Computed values

r2SCAN+rVV10 run on polar o-phase (Pca21) Hf₀.₅Zr₀.₅O₂ (001) layer between two grounded Ni (001) contacts, 10 cation planes thick, ordered alloy, fcc Ni strained to fit the film, abrupt single-domain model, polarization counted from cubic fluorite, at the interface that the polarization points away from (remark: not checked against measurements) finished: areal density of contacts from the film's O to the electrode's Ni = 15.1 per nm², shortest length of contacts from the film's O to the electrode's Ni = 1.87 Å, mean length of contacts from the film's O to the electrode's Ni = 1.96 Å, areal density of contacts from the film's Hf to the electrode's Ni = 9.5 per nm², shortest length of contacts from the film's Hf to the electrode's Ni = 2.75 Å, mean length of contacts from the film's Hf to the electrode's Ni = 3.15 Å